DFT results

Calculations on Ba2CuGaS4 in P21/m with DFT-r2SCAN yield a frequency of the strongest IR mode of 295 1/cm, an infrared intensity IIR of the strongest IR-active phonon of 554 km/mol, a total IR intensity of 2650 km/mol and a highest longitudinal-optic (LO) polar mode frequency of 383 1/cm.